First-principles data

tetragonal InAg2BSe4 (I-4, no. 82) was studied in G0W0 with spin-orbit coupling, where its calculated band-gap energy equals 1.57 eV.
monoclinic MgCu2SiSe2S2 (C2, no. 5) was studied in r²SCAN, where its calculated band-gap energy equals 1.68 eV.
rhombohedral molybdenum(IV) selenide (R3m, no. 160) was studied in a thermal average over PBEsol's bands (fitted to HSE06's), where its HSE06 hole conductivity mass m*_cond equals 0.773 m0.
Within r²SCAN, Cu2BeGeS4 (I-42m) is found to have a mass density of 4.08 g/cc, an energy relative to competing phases of 26 meV/atom and an E_coh per atom of 4.00 eV per atom.